Computed values

Crystal & Space group & Theory & Formation enthalpy [eV atom⁻¹] \\
\hline
Rb5PTe & P4/mmm & r2SCAN+rVV10 & -0.69 \\